Computed values

Mg5NiO6 (C2/m) by DFT (r2SCAN) => calculated electronic band gap 3.30 eV
rhombohedral Ca₂Cu₇ (R3̄m, no. 166) by DFT (r2SCAN) => calculated electronic band gap 0.00 eV